A C atom (in C2H7N, which has no bond to the surface; bonded to 3 H and N; one of 2 alike) of reacted Hf(NMe2)4 (split into C6H18HfN3 (on Hf and O) and C2H7N (with H from the slab, with no bond to the surface)) on hydroxylated monoclinic HfO2(-111) surface (2.3 terminal OH/nm², 2.3 bridging OH/nm²) (coverage 0.76 per nm²) was studied in PBEsol ΔSCF on r2SCAN+rVV10 geometries (remark: not checked against measurements; other products may be lower), where its core-level C 1s binding-energy shift (relative to C bonded to 3 H and N in gaseous Hf(NMe2)4) equals -0.12 eV.

Within HSE06 on r2SCAN geometries, an O atom (bonded to 2 In and 1 Ga; 2.58 Å from the defect) at interstitial H (charge -1; as H on metal; nearest metals Ga at 1.8 Å, In at 2.1 Å, Zn at 2.6 Å, Zn at 2.7 Å and In at 3.0 Å) in amorphous mixed oxide of indium, gallium and zinc in the atomic proportions 2:1:1 (remark: such values missed their lab check; a learned potential made the glass; usually not the lowest form at this charge) is found to have a quadrupole coupling C_Q of ¹⁷O of 4.53 MHz.

Within HSE06, a Cu_i center in YAG (Al5Y3O12) (remark: a lower state may be missing; less sure for a partly filled d or f shell; a charge may not be stable; the carriers may be the host's own; the host's gap may be too narrow; this method missed its lab check) is found to have a transition level above valence band (+3/+2) of 0.20 eV and a transition level below conduction band (+3/+2) of 6.09 eV.

Within r2SCAN, an O atom (bonded to 1 In and 2 Ga; 3.91 Å from the defect) at interstitial H (charge +1; as a hydroxyl; nearest metals Ga at 2.4 Å, Zn at 2.6 Å, In at 2.6 Å, Ga at 2.7 Å and Zn at 2.9 Å) in amorphous mixed oxide of indium, gallium and zinc in the atomic proportions 1:3:2 (remark: such values missed their lab check; a learned potential made the glass) is found to have a quadrupole coupling C_Q of ¹⁷O of 5.07 MHz and a field-gradient asymmetry η of 0.75.